Computed values

* W in Im-3m, free-standing 0.9 nm thick (110) film, 4 atomic layers: r²SCAN electronic density of states at the Fermi energy, N(EF) 0.626 states/(eV atom)
* H:Si(100)-(2×1) with one Si–H bond per dimer atom, ordered monolayer of the alkene C12H7F17 (Si-H* + R-CH=CH2 → Si-CH2CH2R*, R = 1H,1H,2H,2H-perfluorodecyl), Γ = 2.26 molecules nm⁻², 2/cell: rev-vdW-DF2 (remark: not checked against measurements) SAM formation energy per molecule vs the unfunctionalized surface and gas-phase precursor (negative if exothermic) -2.09 eV, area-normalised energy of reaction between the uncoated substrate and the vapour (negative when exothermic) -4.7 eV/nm²
* 4H-silicon carbide, carbon–nitrogen defect pair (C_i–N_i), 4H polytype, charge +1, on the Si site with 4 C at 1.89 to 1.90 Å and the C site with 4 Si at 1.88 to 1.90 Å, atom: Si with 1 N at 1.82 Å and 3 C at 1.85 to 1.87 Å, 1.8 Å from the defect: HSE06 ΔSCF on r2SCAN geometries (remark: such values missed their lab check; the frozen core may make Si's shifts 10 to 20% too large) ΔEB(Si 2p) relative to the same site in the perfect lattice 0.94 eV, Si 2p BE shift referenced to the mean over Si sites in the pristine host 0.92 eV
* SiBrCl3 on the Si-terminated (110) surface of Mo5Si3: detailed balance with unit sticking on r2SCAN+rVV10//rev-vdW-DF2 (remark: the same calculation in rev-vdW-DF2 missed its lab check on binding energies) lg(k_des/s⁻¹) at T = 200 °C 12.2, lg(k_des/s⁻¹) at T = 300 °C 12.8, lg(k_des/s⁻¹) at T = 400 °C 13.3